Calculated properties

Compound & Functional & Remark & Electronic reaction energy [eV] & Reaction free energy with each gas at 1 bar (200 °C) [eV] & Reaction free energy with each gas at 1 bar (300 °C) [eV] & Reaction free energy with each gas at 1 bar (400 °C) [eV] \\
\hline
Ru(CH2CHCHCH2)(CO)3(g) + 4/3 HCHO(g) → Ru(s) + 2 C2H2(g) + 13/3 CO(g) + 7/3 H2(g) & RPBE//rev-vdW-DF2 & this method missed its lab check, putting depositions too far uphill & 6.91 & 1.86 & 0.97 & 0.07 \\